First-principles data

| Crystal | Case | Functional | Remark | Result |
|---|---|---|---|---|
| hydroxylated monoclinic ZrO2(-111) surface (4.5 bridging OH/nm²) | N atom (in C4H13N2Si; bonded to 2 C and Si, and to Zr of the surface) of the adsorbed product of the step O-H* + SiH(NMe2)3 → O-SiH(NMe2)2* + HNMe2, adsorbed at an areal density of 0.75/nm² | HSE06 ΔSCF on r2SCAN+rVV10 geometries | its lab check passed, but had no case like this; the product may have lower forms | binding energy E_b of the nitrogen 1s level with respect to the vacuum level of the surface without adsorbates (calibrated to one measured line) 403.87 eV |
| a-InGaO (In:Ga = 2:1) | Ga atom (neighbours O at 1.88, 1.89, 1.91, 1.92 and 2.15 Å; nearest metal Ga at 2.96 Å), sample 7, generated by quenching, no defect introduced | LAK ΔSCF on r2SCAN geometries | not checked against measurements; a learned potential made the glass | Ga 2p XPS binding energy shift vs. the mean over Ga atoms in the defect-free film -0.44 eV |